[r²SCAN] Zr5TiTa2N2 (I4/mmm) (remark: doubtful: the cell and its end members may not have kept one structure): energy of mixing from Ti3TaN and Zr3TaN in the Pm-3m structure = 15.98 meV/atom